Simulation summary

With r²SCAN+rVV10, we obtain for Cu2MgSiTe4 in P-42m, No. 111 a mass density of 5.23 g/cc, a decomposition energy (negative if stable) of 57 meV per atom and an atomization energy per atom of 3.40 eV atom⁻¹. With r²SCAN, we obtain for Bi2GaSe4Cl in C2/m a mass density of 6.56 g/cc, a decomposition energy (negative if stable) of 64 meV per atom and an atomization energy per atom of 2.94 eV atom⁻¹.